DFT results

aqueous reaction of water with the SiO2 model cluster Si(OH)3-OSiH3 that breaks the Si–O bond, 1 further explicit water, in pure water, associative path; LC-ωPBE-D3(BJ)/SMD//B3LYP-D4 (remark: this method missed its lab check); G(reactant complex) − G(separated reactants) at 25 °C: 15.9 kJ/mol; Gibbs energy of activation Δ‡G for TS1 measured from the isolated reactants (formation of the Si-O bond, 25 °C): 102.1 kJ/mol; ΔG(separated reactants → intermediate adduct) at 25 °C: 92.5 kJ/mol; free energy of the second transition state (Si–O bond breaking and 2 hydrogen transfers) with respect to the isolated reactants at 25 °C: 112.3 kJ/mol; free energy of the product complex with respect to the isolated reactants at 25 °C: 33.0 kJ/mol
Si nitride Si-N bond cleavage by F⁻ (Si(NH2)3-NH2 cluster, water as solvent), 3 additional explicit H₂O, etchant at 1 mol L⁻¹, associative reaction path; PBE0-D3(BJ)/SMD//B3LYP-D4 (remark: this method missed its lab check); G(reactant complex) − G(separated reactants) at 25 °C: 21.3 kJ/mol; Gibbs energy of activation Δ‡G for TS1 measured from the isolated reactants (formation of the Si-F bond, 25 °C): 75.1 kJ/mol; free-energy difference at 25 °C (first intermediate, an adduct, minus separated reactants): 52.0 kJ/mol; G(TS2) − G(separated reactants) for H transfer at 25 °C: 49.8 kJ/mol; relative Gibbs energy of the adduct INT2 (25 °C, separated reactants as zero): 36.7 kJ/mol; Gibbs free energy change from the isolated reactants to transition state 3 (silicon–nitrogen bond scission) at 25 °C: 62.4 kJ/mol